Computed values

Compound & Symmetry & Functional & Result \\
\hline
BaAg2GeS4 & I-42m & r2SCAN & magnitude of e²qQ/h at the S site 21.1 MHz; highest pure quadrupole resonance frequency of sulfur 11.3 MHz \\
BaAu$_{2}$(SO$_{4}$)$_{4}$ & C2/m & r2SCAN & magnitude of e²qQ/h at the S site 8.06 MHz; highest pure quadrupole resonance frequency of sulfur 4.41 MHz \\
SrZn$_{2}$Al$_{3}$ intermetallic & P6/mmm & r2SCAN & magnitude of e²qQ/h at the Zn site 12.9 MHz; highest pure quadrupole resonance frequency of zinc 3.87 MHz; electric field gradient V$_{zz}$ at Al 0.49 ×10²¹ V/m²; η$_{Q}$(Al) 0.36; magnitude of e²qQ/h at the Al site 1.75 MHz; highest pure quadrupole resonance frequency of aluminum 0.511 MHz \\
K$_{6}$OBr$_{2}$Cl$_{2}$ & C2/m & r2SCAN+rVV10 & magnitude of e²qQ/h at the Br site 13.7 MHz; highest pure quadrupole resonance frequency of bromine 7.65 MHz; electric field gradient V$_{zz}$ at Cl 0.92 ×10²¹ V/m²; η$_{Q}$(Cl) 0.13; magnitude of e²qQ/h at the Cl site 1.82 MHz; highest pure quadrupole resonance frequency of chlorine 0.912 MHz \\
MgHfZr2 & P4/mmm & r2SCAN & magnitude of e²qQ/h at the Hf site 134 MHz; highest pure quadrupole resonance frequency of hafnium 28.8 MHz; electric field gradient V$_{zz}$ at Zr -0.02 ×10²¹ V/m² \\
Sc$_{13}$Ni$_{6}$In intermetallic & R$\bar{3}$m & r2SCAN & magnitude of e²qQ/h at the In site 20.1 MHz; highest pure quadrupole resonance frequency of indium 3.36 MHz \\
HfZr2Rh2CuAl3 & Amm2 & r2SCAN & magnitude of e²qQ/h at the Cu site 20.9 MHz; highest pure quadrupole resonance frequency of copper 10.4 MHz \\
In$_{3}$SCl$_{7}$ & P3m1 & r2SCAN+rVV10 & magnitude of e²qQ/h at the S site 6.07 MHz; highest pure quadrupole resonance frequency of sulfur 3.03 MHz \\
Sr$_{4}$Ca$_{4}$Mg intermetallic & I4/mmm & r2SCAN & magnitude of e²qQ/h at the Ca site 0.220 MHz; highest pure quadrupole resonance frequency of calcium 0.047 MHz; electric field gradient V$_{zz}$ at Mg -0.44 ×10²¹ V/m²; η$_{Q}$(Mg) 0.00; magnitude of e²qQ/h at the Mg site 2.13 MHz; highest pure quadrupole resonance frequency of magnesium 0.639 MHz \\
BaSr4In2 & R-3m & r2SCAN & magnitude of e²qQ/h at the In site 3.66 MHz; highest pure quadrupole resonance frequency of indium 0.610 MHz \\
KLi2AsBr6 & R-3 & r2SCAN+rVV10 & magnitude of e²qQ/h at the Li site 0.0092 MHz; highest pure quadrupole resonance frequency of lithium 0.0046 MHz; electric field gradient V$_{zz}$ at As -0.20 ×10²¹ V/m²; η$_{Q}$(As) 0.00; magnitude of e²qQ/h at the As site 1.52 MHz; highest pure quadrupole resonance frequency of arsenic 0.760 MHz \\
La$_{2}$CuAu$_{4}$Al$_{3}$ intermetallic & P$\bar{4}$m2 & r2SCAN & magnitude of e²qQ/h at the Cu site 24.6 MHz; highest pure quadrupole resonance frequency of copper 12.3 MHz \\